First-principles data

Within DFT-r2SCAN, rhombohedral BaCs₂P₂O₆ (space group R3̄m) is found to have a P–O nearest-neighbor distance of 1.54 Å, a Ba–O nearest-neighbor distance of 2.65 Å and a Cs–O nearest-neighbor distance of 3.21 Å.